Computed values

TiMnCoGe(110) surface (space group F-43m, no. 216), film thickness 8.1 Å
functional: WC
net magnetic moment: 0.4 μB/atom